Computed values

Formula & Symmetry & System & Method & Remark & Result \\
\hline
CaPtAs & Pmc21 & (110)-oriented surface, 11.7 Å thick & vdW-DF2 & - & ionization potential (IP) 3.8 eV \\
TiIrO4 & Pmn21 & - & OFR2 & - & average DOS within approximately ±0.4 eV of the Fermi level 0.320 states/eV per atom \\
Ta9MoNb2C6 & Cm & two solute atoms near each other & r2SCAN+D3(BJ)-ATM & - & average DOS within approximately ±0.4 eV of the Fermi level 0.312 states/eV per atom \\
Cu2SiSSe2 & Cmc21 & (100)-oriented surface, 17.0 Å thick & MS-PBEl & - & electron affinity (EA) 3.4 eV \\
ordered Sn0.3125Ge0.6875 & Cm & In substitutional on Sn (site 1 of 5), on 1 of 15 sublattice sites & HSE12 & - & average DOS within approximately ±0.4 eV of the Fermi level 0.052 states/eV per atom \\
ZrPd2Cu & I4/mmm & (100)-oriented surface, 3.9 Å thick & HSE06 & doubtful: it includes the strain energy of another functional's geometry & surface energy per unit area 1.9 J/m^2 \\
In6Ga2PtO8 & Fm-3m & - & SevenNet-l3i5 (machine-learned potential) & - & formation energy from the elements -1.5 eV atom⁻¹ \\
Hf2PdSi2 & C2/m & - & PET-OMat-S (machine-learned potential) & - & bulk modulus K 160 GPa \\
Zr3Nb2N5 & C2/m & - & PET-MAD-S 1.6 (machine-learned potential) & - & formation energy from the elements -1.6 eV atom⁻¹ \\
La4AuAg2Ga & R-3m & (10-10)-oriented surface, 4.6 Å thick & PBEsol & - & surface energy per unit area 1.0 J/m^2 \\
ZrMoTe4 & Cm & two-dimensional crystal, 1L & rVV10 & - & cleaving energy 0.5 J/m^2 \\
ZnN6 & C2 & Au substitutional on Zn, Au doping level: 25% & TASK & - & net spin magnetization integrated over the cell 1 Bohr magnetons; largest atomic spin magnetic moment 0.413 Bohr magnetons \\
Zr2V3Ir & P63/mmc & - & r2SCAN & - & lattice constant a 5.194 angstrom; lattice parameter c 8.476 angstrom; calculated density 8.847 g/cm³; mean nearest-neighbour distance 2.709 angstrom; min. internuclear distance 2.545 angstrom \\
Ir2CoZn & - & slab cut parallel to the (110) plane, approximately 8 Å thick & HSE06 & - & magnetization M 0.7 Bohr magnetons per atom \\
WNbV2C3 & Cm & - & r2SCAN & - & volume 11 Å³/atom \\
Y2PdGe2 & P4/mbm & (100)-oriented surface, 6.8 Å thick & HSE06 & - & theoretical electronic band gap 0.0 eV \\
Mg2Ga2Al3 & C2/m & - & HSE06 & - & average DOS within approximately ±0.4 eV of the Fermi level 0.257 states/eV per atom \\
Tl3CoCl5 & I4/mcm & neutral Cl vacancy defect (4-fold site), 36-atom supercell & r2SCAN & - & net spin magnetization integrated over the cell 11 Bohr magnetons; largest atomic spin magnetic moment 2.400 Bohr magnetons \\
manganese(II) fluorosulfate & P-3 & neutral F vacancy defect, 33-atom supercell & r2SCAN+rVV10 & - & net spin magnetization integrated over the cell 14 Bohr magnetons \\
ordered W0.5Mo0.5C & Imm2 & Si substitutional on C (next to 4 Mo and 2 W), on 1 of 16 sublattice sites & r2SCAN+SOC & - & average DOS within approximately ±0.4 eV of the Fermi level 0.207 states/eV per atom \\
MoSn2O6 & P42/mnm & (001)-oriented surface, 9.7 Å thick & PBEsol & - & ionization potential (IP) 5.9 eV \\
GdSeO3Cl & Pnma & - & PBEsol+SOC & - & magnetization M 1.2 Bohr magnetons per atom \\
Mg4LaIr2 & P42/mnm & (100) surface, 12.6 Å film & PET-MAD-S 1.6 (machine-learned potential) & - & surface energy per unit area 1.4 J/m^2 \\
magnesium tetraphosphide & P21/c & - & HSE06 & - & mean separation ⟨d⟩ between phosphorus and its 2 closest neighbors 2.174 angstrom \\